We ran MS2 on SnPb2Si3Ge6 [P31m] (-2.4% (0001) biaxial strain) (remark: doubtful) and found that its energy relative to the unstrained cell is 13.21 meV/atom.
When cubic BaTiO3 (strained +3.6% in shear between [001] and [110]) is calculated with DFT-PBEsol, the energy relative to the unstrained cell is 6.318 meV/atom and the shear stress is 4.540 GPa.
When Mg2AsCl [P3m1] (+2.4% (0001) biaxial strain) is calculated with r2SCAN+D3(BJ), the energy relative to the unstrained cell is 8.697 meV/atom and the mean in-plane stress, positive in tension is 2.564 GPa.
When BaSrZr2O6 (barium strontium zirconium oxide) [Amm2] (-1.5% [010] uniaxial strain) is calculated with MACE-MPA-0 (machine-learned potential), the energy relative to the unstrained cell is 2.184 meV/atom and the uniaxial stress, positive in tension is -3.092 GPa.